Ge_db + Cl (site back-bonded to three Ge) near the interface of a GeO2 film on a Ge(001) substrate, in the germanium, 1.5 Å away from interface 2
functional: HISS
remark: one site in one model; shallow levels aren't counted; a lower structure may be missing
stable charge across the gap of Ge: 0.00 e

vacant O site near the junction of HfO2 with the (001) surface of Ge, depth 2.4 Å in a-HfO2 from interface 1, top Ge(001) face/HfO2, site bound to 3 Hf
functional: TASK
remark: one site in one model; shallow levels aren't counted; a lower structure may be missing
stable charge across the gap of Ge: 2 e